zinc-blende AlAs (F-43m), interstitial H, charge -1; DFT-PBEsol; on-site spring constant k_min of hydrogen in the most compliant direction 2.0 eV/Å²; middle eigenvalue of the on-site force-constant matrix of H 3.1 eV/Å²; largest eigenvalue of the on-site force-constant matrix of H 3.9 eV/Å²